Computed values

Ca3 La1 N1 P2 in #71 by hybrid DFT (HSE06) -> calculated smallest direct band-gap energy E_g,dir 1.50 eV, calculated E_g^SOC 1.43 eV